amorphous TiO2 with 4.1 OH per nm², reaction O-[C3H9Si]* + Hf(NMe2)4 → O-Hf(NMe2)3* + [C3H9Si]NMe2 (Hf(NMe2)4 = tetrakis(dimethylamido)hafnium) at a full inhibitor layer of (dimethylamino)trimethylsilane (bound by SiMe3(NMe2) + H* → SiC3H9* + C2H7N; 3.4 per nm²), 1.46 nm² cell, gas at 10 Pa; transition-state theory on rev-vdW-DF2//r2SCAN+rVV10 (remark: not checked against measurements; from a constrained structure, not a true saddle; one patch of a glass that a learned potential made; with estimated vibrations); activation energy for reaction out of the adsorbed state from the Arrhenius equation at 250 °C 1.57 eV; log10 of the rate constant from the adsorbed state in s⁻¹ at 250 °C -5.9; log k<sub>b</sub> (base 10, backward reaction, s⁻¹) at 250 °C 2.7; log10 of the reactive sticking coefficient at 250 °C -20.6
HfO<sub>2</sub> on Si(001) with a nitrided SiO<sub>2</sub> interfacial layer, O atom (bonded to 2 Si at 1.65 to 1.66 Å with an angle of 142°; 1.7 Å from the defect's centre; 0.1 Å into the amorphous SiO2 from the Si/SiO2 interface at the channel's upper face) at a Si dangling bond (backed by two Si and one O) (charge 0; spin moment 1 μB; 0.4 Å into the Si from the Si/SiO2 interface at the channel's upper face) in a stack; r2SCAN ΔSCF on HSE06 geometries (remark: atoms' shifts narrowly missed their lab check; one small model of the interface; the mean of any spin-split line); O 1s BE shift vs. the same atom without the defect -0.07 eV
pair of neutral He and Hg atoms in vacuum, lowest-energy electronic solution found, vs. two non-interacting atoms; scalar-relativistic r2SCAN (remark: not checked against measurements); interaction potential at an internuclear distance of 1.4 Å 5.843 eV; interaction potential at an internuclear distance of 1.5 Å 4.202 eV; interaction potential at an internuclear distance of 1.6 Å 3.056 eV; interaction potential at an internuclear distance of 1.8 Å 1.651 eV; interaction potential at an internuclear distance of 2 Å 0.903 eV; interaction potential at an internuclear distance of 2.2 Å 0.494 eV
the reaction CCHCHCCCHO* → CCHCHCCCO* + H* on Ir(211); r2SCAN+rVV10//rev-vdW-DF2 (remark: the same calculation in rev-vdW-DF2 missed its lab check); E<sub>a</sub> from the adsorbed reactant 0.85 eV
wurtzite GaN with Sr on 4.17% of the cation sites and Si on 4.17% of the cation sites, stress-free, one quasi-random Ga44Sr2Si2N48 cell; r²SCAN (remark: not checked against measurements); longitudinal acoustic velocity along c (open circuit) 7.93 km/s
β-ZrF<sub>4</sub>(100) surface, reaction Zr* + 4 F* + 2 Hhfac(g) → Zr vacancy + ZrF2(hfac)2(g) + 2 HF(g) at a top Zr atom (originally bonded to 6 F), A = 1.54 nm² per surface cell; RPBE//r2SCAN+rVV10 (remark: r2SCAN+rVV10 missed its lab check on which materials etch); net reaction energy per atom removed 1.07 eV
amorphous SiO2 with 4.1 OH per nm², reaction C4H7O2* + H* → nPrCOOH at a full inhibitor layer of butanoic acid (bound by nPrCOOH + OH* → C4H7O2* + H2O; 3.4 per nm²), 1.45 nm² cell; r2SCAN+rVV10 (remark: this method missed its lab check on layers' densities and losses; one patch of a glass that a learned potential made; the slab has a lower form); ΔE<sub>r</sub> (gaseous product desorbed) 1.61 eV
H⁻ production by DEA to gas-phase CF<sub>3</sub>CH<sub>2</sub>CF<sub>3</sub> with CF<sub>3</sub>CHCF<sub>3</sub> as the neutral fragment, parent molecule: 1,1,1,3,3,3-hexafluoropropane; ωB97M-V//ωB97X-D3(BJ) (remark: not checked against measurements); thermochemical threshold E<sub>th</sub>(0 K) 3.71 eV
gas-phase reaction SeH(OH) → Se + H2O; transition-state theory on ωB97M(2)//PBE0-D3(BJ) (remark: not checked against measurements; the products need a change of spin); log10 of the high-pressure-limit unimolecular rate constant k∞ in s⁻¹ at 200 °C -6.6; log10 of the high-pressure-limit unimolecular rate constant k∞ in s⁻¹ at 300 °C -3.2; log10 of the high-pressure-limit unimolecular rate constant k∞ in s⁻¹ at 400 °C -0.7
an adlayer of EtCp on Ru(10-15), 1.69 nm² cell; RPBE//rev-vdW-DF2 (remark: not checked against measurements); average formation energy per adsorbate at a coverage of 0.6 nm⁻², relative to gas-phase CH<sub>4</sub> and H<sub>2</sub> 6.74 eV; average formation energy per adsorbate at a coverage of 1.2 nm⁻², relative to gas-phase CH<sub>4</sub> and H<sub>2</sub> 6.86 eV; average formation energy per adsorbate at a coverage of 1.8 nm⁻², relative to gas-phase CH<sub>4</sub> and H<sub>2</sub> 6.94 eV; average formation energy per adsorbate at a coverage of 2.4 nm⁻², relative to gas-phase CH<sub>4</sub> and H<sub>2</sub> 7.04 eV; average formation energy per adsorbate at a coverage of 3.0 nm⁻², relative to gas-phase CH<sub>4</sub> and H<sub>2</sub> 7.46 eV; average formation energy per adsorbate at a coverage of 4.1 nm⁻², relative to gas-phase CH<sub>4</sub> and H<sub>2</sub> 8.33 eV
the midpoint of the slip by 1/6[11-2] on (111) in a random fcc Ag0.833Zn0.167 alloy, without segregation; PBEsol on r2SCAN geometries (remark: not checked against measurements); γ-surface energy 97.8 mJ/m²
ruthenium at the coincidence-lattice interface between the (001) faces of Cu and TiN, area per solute 0.83 nm², supercell with 13:9 surface cells, rotation angle 33.7°, in-plane strains in TiN of 1.5% and 1.5%; PBEsol (remark: not checked against measurements; an idealized interface, with no sites tried inside the TiN); energy change on moving the solute from a substitutional site in bulk Cu to the most stable segregation site -0.95 eV
melt-quenched amorphous InGaZnO<sub>4</sub> (quench rate 270 K/ps), O atom (bonded to 1 In, 1 Ga and 2 Zn; 3.36 Å from the defect) (the lower in coupling of 2 such) at an O vacancy (charge 0; the missing O was bonded to 2 In and 1 Zn; nearest metals Zn at 1.7 Å, In at 1.9 Å, In at 2.4 Å, Zn at 2.9 Å and Zn at 3.1 Å); HSE06 on r2SCAN geometries (remark: such values missed their lab check; a learned potential made the glass); ¹⁷O quadrupole coupling constant (C_Q) -3.46 MHz
Ru/1H-WS<sub>2</sub> free-standing monolayer with a four-S vacancy cluster made of two adjacent empty columns (one Ru atom); r2SCAN+rVV10 (remark: this method missed its lab check); maximum binding energy over all sites, relative to the free atom (positive = bound) 5.00 eV; relative energy of the permeation transition state (reference: isolated atom) -3.07 eV; energy relative to bulk Ru at its deepest site 1.67 eV; energy relative to bulk Ru at the transition state for passing through 3.60 eV; most favourable site energy, adatom on the perfect sheet taken as zero -2.47 eV; transition-state energy for passing through the sheet, relative to an adatom on the pristine sheet -0.54 eV
In-Ga-O in the amorphous phase (In:Ga at. ratio 3:1), O atom (bonded to 2 In and 1 Ga at 1.84 to 2.32 Å), melt-quench model no. 2, without defects; r2SCAN with semicore states (remark: such values missed their lab check; a learned potential made the glass); ¹⁷O quadrupole coupling constant (C_Q) 4.41 MHz
splitting of adsorbed MoOI<sub>2</sub> into adsorbed MoOI and one iodine adatom on the silicon-terminated (10-11) plane of hexagonal MoSi<sub>2</sub>; rev-vdW-DF2 (remark: the barrier may be too low, as DFT didn't follow the whole path); Mo-I separation at the saddle point for the dissociating bond 3.55 Å; magnitude of the imaginary frequency at the transition state in the rigid-slab approximation 17 cm^-1; total net Bader charge of the adsorbed species in the TS geometry -1.46 e; ZPE(TS) − ZPE(reactant state) 0.00 eV
wurtzite Al0.67Sc0.33N with B on 16.7% of the cation sites, (0001) film at -2% biaxial strain, one quasi-random Al24Sc16B8N48 cell; r²SCAN (remark: not checked against measurements); longitudinal acoustic velocity along c (open circuit) 8.81 km/s
hcp calcium metal, no grain boundaries, completely diffuse surface scattering, orientation average; PBEsol + a Boltzmann size-effect model; electrical resistivity as a 5 nm thin film at 295 K 28.8 μΩ·cm; electrical resistivity as a 10 nm thin film at 295 K 19.6 μΩ·cm; electrical resistivity as a 20 nm thin film at 295 K 14.3 μΩ·cm; electrical resistivity as a 50 nm thin film at 295 K 10.8 μΩ·cm
indium monoarsenide in No. 216, Al_In at the ISF on the (111) plane, net charge 0, measured from its energy on the bulk site; PBEsol on rescaled r2SCAN geometries (VASP) (remark: not checked against measurements); site energy at 0.4 Å from the fault center toward the cation face (hexagonal stacking) 0.005 eV; site energy at 3.1 Å from the fault center toward the anion face (hexagonal stacking) 0.010 eV; site energy at 4.0 Å from the fault center toward the cation face (cubic stacking) -0.007 eV
the reaction RhCl(CO)2* + O* → RhCl(CO)* + CO2* on Rh(211); r2SCAN+rVV10//rev-vdW-DF2 (remark: this method puts whole depositions too far uphill; the slab's lower magnetic state isn't used); energy change of the surface reaction, each species adsorbed on its own -0.09 eV
MoCl<sub>5</sub> on the (110) surface of molybdenum precovered with 6.2 oxygen atoms per nm², lateral cell area: 1.12 nm²; rev-vdW-DF2 (remark: this method missed its lab check on clean surfaces; the layer rearranges into a higher form than its reference, and a lower one may exist; it may split as it lands; an adsorbed state may be short-lived); adsorption energy difference from the bare surface (positive if weaker) 1.04 eV
3-atom Pt cluster on a single sheet of h-BN, unreacted adsorbed state; rev-vdW-DF2 (remark: the same calculation in r2SCAN+rVV10 missed its lab check); energy of the heaped or upright form less the flat-lying form -1.59 eV
zinc-blende boron monophosphide in No. 216, Ga substitutional on B, neutral, defect concentration 1 × 10²⁰ cm⁻³; r2SCAN + T-matrix and Boltzmann transport (remark: this method missed its lab check); LTC at room temperature with a 20 nm boundary MFP 26.7 W/(m·K); LTC at room temperature with a 100 nm boundary MFP 58.0 W/(m·K); LTC at room temperature with a 1000 nm boundary MFP 95.7 W/(m·K)
heavily B-doped 4H-SiC (P6_3mc) with 2.08% substitution on the Si sublattice (1.0×10²¹ cm⁻³), periodic supercell, dopant charge state q = 0, h site next to 4 C, undoped r2SCAN cell parameters, site point group 3m, SOC not included; TASK on r2SCAN geometries (remark: not checked against measurements; another form is close in energy, and other methods may prefer it); ε<sub>v</sub> − ε<sub>F</sub> 0.162 eV; E<sub>CBM</sub> − E<sub>F</sub> 3.085 eV